{"formula": "Rh4Al3Sn2", "sg": "I4/mmm, No. 139", "xc": "r²SCAN", "calculated density [g/cm^3]": 8.67, "E_hull (compound itself excluded from the hull) [meV per atom]": 111, "cohesion energy [eV per atom]": 5.14, "density of states at the Fermi energy [per eV per atom]": 0.31}